Calculated properties

* trigonal B2P2O7F2 in P-3: r2SCAN formation energy -2.49 eV/atom
* rhombohedral CuAsS2 in R-3: r²SCAN+rVV10 volume per atom 20.1 Å^3/atom